monoclinic Ba₂Ag₅CmS₆ in C2/m by r2SCAN → nearest-neighbour bond length d(Ag–S) 2.40 Å, dNN(Cm–S) 2.82 Å, nearest-neighbour bond length d(Ba–S) 3.17 Å
trigonal CsLiZrCl₆ in P3̄1c by r2SCAN+rVV10 → nearest-neighbour bond length d(Zr–Cl) 2.48 Å, nearest-neighbour bond length d(Li–Cl) 2.55 Å, nearest-neighbour bond length d(Cs–Cl) 3.42 Å
tetragonal MoPd₄Pt₄ in I4/mmm by r2SCAN → shortest Pd–Pd bond length 2.69 Å, nearest-neighbour bond length d(Mo–Pd) 2.72 Å, nearest-neighbour bond length d(Mo–Pt) 2.73 Å
triclinic KNa₂FeH₆ in P1̄ by r2SCAN → nearest-neighbour bond length d(Fe–H) 1.59 Å, nearest-neighbour bond length d(Na–H) 2.23 Å, nearest-neighbour bond length d(K–H) 2.54 Å
Y6SiSe2S3 in C2/m by r2SCAN → nearest-neighbour bond length d(Y–S) 2.77 Å, nearest-neighbour bond length d(Y–Si) 2.78 Å, nearest-neighbour bond length d(Y–Se) 2.90 Å
L12 Pd₃Au by r2SCAN → nearest-neighbour bond length d(Pd–Au) 2.80 Å, shortest Pd–Pd bond length 2.80 Å
trigonal HgNpSnCl₆ in P312 by r2SCAN+rVV10 → nearest-neighbour bond length d(Np–Cl) 2.62 Å, nearest-neighbour bond length d(Sn–Cl) 2.83 Å, nearest-neighbour bond length d(Hg–Cl) 3.45 Å
orthorhombic Ni₃IrZn₄ in Pmmm by r2SCAN → nearest-neighbour bond length d(Ni–Zn) 2.44 Å, nearest-neighbour bond length d(Ir–Zn) 2.52 Å